| Formula | Symmetry | Functional | Result |
|---|---|---|---|
| tricopper silicide | No. 44 | DFT-r2SCAN | C44 64.6 GPa; C55 61.5 GPa; C66 67.9 GPa |
| AgZr6O | No. 2 | DFT-r2SCAN | E_form -0.69 eV/atom |
| TiAu4Zn5 | P4/mmm | DFT-r2SCAN | Fermi-level density of states 0.28 per eV per atom |
| Ir6Ni2Mn | No. 2 | DFT-r2SCAN | largest on-site spin moment (sphere-integrated) 3.42 μ_B |